Calculated properties

At the r2SCAN+D3(BJ) level, SbSeCl (space group C2/m, no. 12) shows a directional harmonic mean hole mass ⟨1/mh*⟩⁻¹ of 0.546 m0. At the PBEsol level, LuLiS2 (space group I41/amd, no. 141) shows a directional harmonic mean hole mass ⟨1/mh*⟩⁻¹ of 0.506 m0, a GH of 43.97 GPa, a VRH Young's modulus of 107.0 GPa, a second-order elastic constant C11 of 177.4 GPa, a second-order elastic constant C12 of 30.47 GPa and a second-order elastic constant C13 of 24.82 GPa. At the PBEsol level, Mg5Se3STe (space group Cm) shows a directional harmonic mean hole mass ⟨1/mh*⟩⁻¹ of 0.669 m0 and a mixing enthalpy with respect to I4/m Mg5Se4Te and I4/m Mg5S4Te of 3.297 meV per atom. At the PBEsol level, CdZnLi8N4 (space group P2/m, no. 10) shows a directional harmonic mean hole mass ⟨1/mh*⟩⁻¹ of 1.177 m0, a GH of 43.97 GPa, a VRH Young's modulus of 108.4 GPa, an ω_max(Γ) of the simulation cell of 680.0 cm⁻¹, a median ħω of optical transitions of 4.154 eV and a mixing enthalpy with respect to R-3m Li4ZnN2 and R-3m Li4CdN2 of 7.204 meV per atom.